At the rev-vdW-DF2 level, the reaction C2* → 2 C* on Al/Co-terminated CoAl(110) precovered with 6.6 AlCl per nm² (0.91 nm² cell) shows a breaking C–C bond length in the transition state of 1.93 Å, a magnitude of the TS imaginary frequency with the slab atoms held fixed of 109 1/cm, a q_ads(TS), net Bader charge of -2.77 e and a ΔZPE‡ (forward) of -0.03 eV.